DFT results

Crystal & Case & Functional & Remark & Result \\
\hline
free pair of neutral potassium and manganese atoms & zero of energy at infinitely separated atoms, lowest electronic state obtained & scalar-relativistic CCSD(T) & not checked against measurements & interaction energy at a separation of 1.8 Å 5.601 eV; interaction energy at a separation of 2.4 Å 1.716 eV; interaction energy at a separation of 2.6 Å 1.011 eV; interaction energy at a separation of 2.8 Å 0.533 eV; interaction energy at a separation of 3 Å 0.227 eV; interaction energy at a separation of 3.25 Å 0.014 eV \\
elementary step CH3NH* → CH3N* + H* on the Si-terminated (011) surface of IrSi (axes b < a < c) & - & r²SCAN+rVV10//rev-vdW-DF2 & not checked against measurements & reaction energy with each species adsorbed separately 0.84 eV \\